{"compound": "tetragonal Mg₅Pd₄Pt", "space_group": "P4/mmm", "system": "strained +3.38% in shear between [100] and [001]", "method": "DFT (PBEsol)", "remark": "doubtful", "DOS near EF (about ±0.2 eV) [states/eV per atom]": 0.250}
{"compound": "tetragonal IrRhPb₄", "space_group": "P4/mmm", "method": "PET-OMat-S (machine-learned potential)", "single-crystal elastic constant C44 [GPa]": 3.64, "Poisson's ratio (Voigt–Reuss–Hill average)": 0.452, "longitudinal wave velocity of the polycrystalline aggregate [km/s]": 2.757, "transverse acoustic velocity vT in polycrystalline form [km/s]": 0.816, "Debye temperature ΘD from the average sound velocity [K]": 94.49}
{"compound": "C20H16Br2", "space_group": "P-1", "system": "at 4.5 GPa", "method": "HSE06+D3", "remark": "doubtful", "directionally averaged hole effective mass (harmonic mean) [m0]": 2.338}
{"compound": "orthorhombic HfRhP", "space_group": "Pnma", "system": "-1.5% biaxial strain parallel to (001)", "method": "SevenNet-0 (machine-learned potential)", "average volume per atom [A^3/atom]": 15.1}